Computed values

TiTaGaC (space group P63mc, no. 186); DFT-r2SCAN; bulk modulus: 175 GPa
Zr2V4N3 (space group P-421m, no. 113); DFT-PBE; bulk modulus: 224 GPa
RhO(OH) (space group Pmn21, no. 31); DFT-r2SCAN; bulk modulus: 206 GPa
CuRh2O6 (space group Pnnm, no. 58); DFT-r2SCAN; bulk modulus: 200 GPa